In experiments on BaTiO3 (phase not stated), the electron affinity is 3.82 eV (conduction band minimum relative to vacuum).
Q: What does r2SCAN give for a rhombohedral barium metatitanate(112̄0) slab (terminated by half a layer of O over BaTiO, from the bulk band edges)?
A: The electron affinity is 3.36 eV.

Task: estimate the r²SCAN with HSE06 band edges result for the point defect Ge(P) in monoclinic Au₃SnP₇ [P2₁/m, #11] (2e Wyckoff site, (x, y, z) = (0.26, 0.25, 0.71)).
Answer: transition level above valence band (0/-1) 0.02 eV and transition level below conduction band (0/-1) 0.46 eV

Task: estimate the r2SCAN result for a monoclinic CaGe(PO₄)₂(001) slab [C2/m, #12] (terminated by half a layer of Ca over O, from the bulk band edges).
Answer: ionization potential 5.24 eV

Task: estimate the r²SCAN+rVV10 result for the (001) surface of SbTeSe3 [P21/m] (ending in half a plane of Se over Te).
Answer: work function 4.61 eV

Q: What does r²SCAN+rVV10 give for a monoclinic Zr₂TiTe₆(101̄) slab [C2/m, #12] (terminated by Te over Zr)?
A: The work function is 5.08 eV.

Task: estimate the HSE06 result for the point defect P(Si) in tetragonal ordered CaGe₀.₅Si₀.₅N₂ [I4̄, #82].
Answer: transition level above valence band (+1/-1) 3.77 eV, transition level below conduction band (+1/-1) 1.23 eV, transition level above valence band (-1/-2) 4.72 eV, transition level below conduction band (-1/-2) 0.28 eV, transition level above valence band (-2/-3) 4.91 eV and transition level below conduction band (-2/-3) 0.09 eV

Task: estimate the HSE06 result for a tetragonal Ca₄Sb₂S(101) slab [I4̄2d, #122] (terminated by half a layer of Sb over Ca, from the bulk band edges).
Answer: ionization potential 3.99 eV

Task: estimate the r2SCAN result for the (101̄) surface plane of monoclinic Zn₂(BO₃)(OH) [P2₁, #4] (terminated by OH over Zn, from the bulk band edges).
Answer: electron affinity 2.07 eV

Task: estimate the r²SCAN+U result for orthorhombic BaNiO₂ [Cmcm, #63].
Answer: nearest neighbours (Ni–O) 1.88 Å and nearest neighbours (Ba–O) 2.70 Å

Q: What does HSE06 give for the Oᵢ–Hᵢ center in 4H-carborundum [P6₃mc, #186] (remark: at or just beyond a band edge in HSE06)?
A: The transition level above valence band (-1/-3) is 3.22 eV and the transition level below conduction band (-1/-3) is -0.08 eV.

Task: estimate the r²SCAN with HSE06 band edges result for the point defect Teᵢ in hexagonal BaGeTeO₆ [P6̄c2, #188].
Answer: zero phonon line (hole capture at charge +1) 2.92 eV, relaxation energy (hole capture at charge +1) 1.82 eV, mean phonon energy (hole capture at charge +1) 32 meV, classical barrier to nonradiative capture (hole capture at charge +1) 0.17 eV, emission peak if radiative (hole capture at charge +1) 1.10 eV and emission width at 300 K (hole capture at charge +1) 0.77 eV

Q: What does r2SCAN give for the (112̄0) surface plane of rhombohedral Al₃O₃(PO₄) [R3m, #160] (terminated by AlO over O)?
A: The outer atoms move out from slab middle (O) is 0.04 Å and the outer atoms move out from slab middle (Al) is -0.38 Å.

Task: estimate the r²SCAN with HSE06 band edges result for interstitial Li in CaSeO4 [I41/a] (remark: further charges may be stable).
Answer: zero phonon line (hole capture at charge 0) 4.29 eV, relaxation energy (hole capture at charge 0) 2.08 eV, mean phonon energy (hole capture at charge 0) 59 meV, lower bound on the Huang Rhys factor (hole capture at charge 0) 35.0, classical barrier to nonradiative capture (hole capture at charge 0) 0.59 eV and emission peak if radiative (hole capture at charge 0) 2.22 eV

Task: estimate the r2SCAN result for the Vac(In)–Ga(Zn) center in monoclinic indium gallium zinc oxide (InGaZnO₄) [P2/m, #10] (ordered alloy) (remark: Ga_Zn–v_In can rearrange into a lower defect).
Answer: lowest energy found relative to the nearest pair (charge -2, 4.85 Å apart) 0.18 eV and lowest energy found relative to the nearest pair (charge -2, 4.86 Å apart) 0.16 eV

Task: estimate the r²SCAN+rVV10 with HSE06 band edges result for the point defect Seᵢ in monoclinic Mg₃Se₂S [Cc, #9] (remark: further charges may be stable).
Answer: zero phonon line (electron capture at charge +2) 2.89 eV, relaxation energy (electron capture at charge +2) 1.28 eV, emission peak if radiative (electron capture at charge +2) 1.61 eV and emission width at 300 K (electron capture at charge +2) 0.62 eV

Q: What does HSE06 on a learned potential's paths give for Ag migration by the vacancy mechanism in AgZn2GaSe4 [I-42m] (charge: 1, path: the easiest)?
A: The migration barrier is 1.50 eV.

Task: estimate the PBE0 result for C on O's site next to Sn on Hf's site in monoclinic HfO2 [P21/c] (remark: the host may rearrange around C_O–Sn_Hf(+6); C_O–Sn_Hf(+6) may not be converged; the host may rearrange around C_O(+6); C_O(+6) may not be converged).
Answer: binding energy (positive if they attract) (C_O(+6) + Sn_Hf(0) → C_O–Sn_Hf(+6)) -0.46 eV

Task: estimate the r²SCAN+rVV10 result for a monoclinic ZrSnF₆(010) slab [P2/c, #13] (terminated by Sn over 2 F, from the bulk band edges).
Answer: electron affinity 2.07 eV

Task: estimate the r²SCAN with HSE06 band edges result for the point defect Vac(O) in monoclinic K₄B₁₀O₁₅(OH)₄ [C2/c, #15] (crystallographic site 8f, atomic coordinates (0.02, 0.21, 0.63)) (remark: further charges may be stable).
Answer: transition level above valence band (+2/0) 3.82 eV and transition level below conduction band (+2/0) 3.19 eV

Task: estimate the r²SCAN with HSE06 band edges result for Cr on Ga's site in zinc-blende GaAs [F-43m] (in the growth that favours it most).
Answer: formation energy with Fermi level in mid gap 1.31 eV

Q: What does r2SCAN give for a tetragonal Nb₂RhPt(001) slab [I4/mmm, #139] (terminated by RhPt over 2 Nb)?
A: The work function is 4.46 eV.

Q: What does r²SCAN with HSE06 band edges give for the point defect Mo(Zn) in monoclinic ZnMo₂O₇ [P2₁, #4] (under the most favorable growth conditions for the defect)?
A: The formation energy with Fermi level at valence band top (charge -2) is 12.68 eV.

Q: What does r2SCAN give for a monoclinic BaCr(PO₄)₂(100) slab [C2/m, #12] (terminated by O over O, from the bulk band edges)?
A: The electron affinity is 6.75 eV.

Task: estimate the r2SCAN result for a tetragonal TaNb₂Mo₃(100) slab [P4/mmm, #123] (terminated by 3 Mo over TaNb₂).
Answer: work function 3.87 eV

Task: estimate the r2SCAN result for a tetragonal NiPdGe(001) slab [P4/nmm, #129] (terminated by Pd over Ge).
Answer: surface energy 1.18 J/m2

Q: What does r2SCAN give for a rock-salt neodymium(III) nitride(311) slab (terminated by half a layer of Nd over N, from the bulk band edges) (remark: 4f levels left out)?
A: The electron affinity is 2.30 eV.

Task: estimate the HSE06 result for the point defect Al(Si) in N-wollastonite (YSiO₂N) [C2/c, #15] (crystallographic site 8f, atomic coordinates (0.2, 0.21, 0.12)) (remark: By its imaginary polar vibration the perfect crystal would distort at 0 K, and these numbers are for the undistorted form).
Answer: transition level above valence band (0/-1) 0.91 eV and transition level below conduction band (0/-1) 4.85 eV

Task: estimate the r²SCAN with HSE06 band edges result for the point defect Fe(Bi) in high-temperature monoclinic bismuth orthophosphate (under the most favorable growth conditions for the defect).
Answer: formation energy with Fermi level at valence band top (charge +2) 2.55 eV, formation energy with Fermi level at valence band top (charge 0) 1.55 eV, formation energy with Fermi level at valence band top (charge -1) 4.29 eV, formation energy with Fermi level at valence band top (charge -2) 9.15 eV and formation energy with Fermi level at valence band top (charge -3) 14.64 eV

Task: estimate the r²SCAN with HSE06 band edges result for O on S's site in KAuS5 [Ibam] (site 16k at 0.2 0.36 0.15, in the growth that favours it most).
Answer: formation energy with Fermi level at valence band top (charge 0) 1.61 eV, formation energy with Fermi level at valence band top (charge -1) 4.48 eV and formation energy with Fermi level at valence band top (charge -2) 6.95 eV

Q: What does r2SCAN give for the (100) surface plane of monoclinic zinc metaborate (ZnB₂O₄) [C2/c, #15] (terminated by B over 2 O, from the bulk band edges)?
A: The electron affinity is 1.82 eV.

Task: estimate the HSE06 result for the point defect Ni(Mg) in tetragonal ordered MgTe₀.₂₅Se₀.₅S₀.₂₅ [P4̄m2, #115] (2g site at (0, 0.5, 0.15)).
Answer: transition level above valence band (0/-1) 1.94 eV and transition level below conduction band (0/-1) 0.92 eV

Q: What does r2SCAN give for the (001) surface of G-La2Si2O7 [P21/c] (ending in 2 O over La and SiO, from the bulk band edges)?
A: The ionization potential is 7.08 eV.